Crystal & Space group & System & Functional & Remark & Result \\
\hline
(Mg, Ti)-codoped w-GaN with Mg on 16.7% and Ti on 16.7% of cation sites & - & stress-free, one quasi-random Ga32Mg8Ti8N48 cell & r2SCAN+rVV10 & not checked against measurements & static dielectric tensor component ε11 = ε22 at constant strain (3 ∥ c) 10.78; ε33^S (static) 12.48 \\
reaction Mo(Cp)* + O* → Mo* + cyclo[CH(O)CHCHCHCH]* on Mo(111) & - & - & harmonic transition-state theory on optB88-vdW//rev-vdW-DF2 & the same calculation in rev-vdW-DF2 missed its lab check on barriers; a lower path, on which other bonds change too, may exist; only an estimate, as no saddle converged & log10 of the forward rate constant in site⁻¹ s⁻¹ at 200 °C and unit coverages -21.9; log10 of the forward rate constant in site⁻¹ s⁻¹ at 300 °C and unit coverages -15.9; log10 of the forward rate constant in site⁻¹ s⁻¹ at 400 °C and unit coverages -11.6; base-10 logarithm of the per-site reverse rate constant in s⁻¹ at 300 °C and unit coverages 2.0 \\
β-Si3N4(0001) surface terminated with 6.0 NH2 and 6.0 NH per nm² & - & band of the Si-Cl stretch of Cl bonded to Si (mixed with the torsion of NH2 bonded to Si; skeletal bend at Si bonded to two C, Cl and N; one mode per cell) at the reacting site after the step N-H* + SiMe3Cl → N-SiMe2Cl* + CH4, 1.5 nm² cell & HSE06-D3(BJ) & such values missed their lab check in r2SCAN+rVV10; the product may have lower forms; less sure, as it couples to atoms that were held & vibrational frequency in the harmonic approximation 470 cm-1 \\
OH(a) → H(a) + O(a) dissociation step on the Rh(211) facet & - & - & harmonic transition-state theory on RPBE//rev-vdW-DF2 & - & 200 °C forward rate constant, log10(k/s⁻¹) 3.3; 300 °C forward rate constant, log10(k/s⁻¹) 5.0; 400 °C forward rate constant, log10(k/s⁻¹) 6.2; base-10 logarithm of the per-site reverse rate constant in s⁻¹ at 300 °C and unit coverages 5.3 \\
amorphous Ga-Zn oxide (Ga:Zn = 5:1) & - & Ga atom (bonded to 4 O at 1.81 to 1.92 Å), defect-free, quenched sample 2 & HSE06 on r2SCAN geometries & such values missed their lab check; a learned potential made the glass; the sign means little, as η is near 1 & ⁷¹Ga C_Q 15.2 MHz \\
bcc Ta & - & substitutional silver dopant (AgTa) & DFT (PBEsol) & this method missed its lab check & elastic dipole P, with Pij = P δij (positive for expansion of the host) -1.4 eV \\
epitaxial Ir strained to the in-plane lattice of Os(0001) & - & - & r2SCAN+rVV10 & this method missed its lab check on wetting & formation energy per atom of monolayer 1 relative to the unstrained bulk metal (negative = wetting) -0.34 eV; ΔE per atom for adding monolayer 2 from unstrained bulk metal 0.06 eV; ΔE per atom for adding monolayer 3 from unstrained bulk metal 0.07 eV; Δγ for the first monolayer, bulk-metal reference -0.85 J/m²; Eb(1 ML) = (E_slab + N E_atom − EML/slab)/N 7.92 eV; ΔE_bury per atom (first ML beneath one substrate layer) 0.51 eV \\
GaInO4Zn & P2/m & zinc-on-indium antisite defect (ZnIn), with its cations ordered, in its lowest form at each charge & r2SCAN meta-GGA & the supercell may bias an open shell's anisotropy; not checked against measurements & biaxial strain coefficient of the formation energy, (001) plane, tensile strain positive, charge state q = 0 78 meV/%; strain derivative of the defect formation energy under uniaxial tension along [100], charge state 0 19 meV/% \\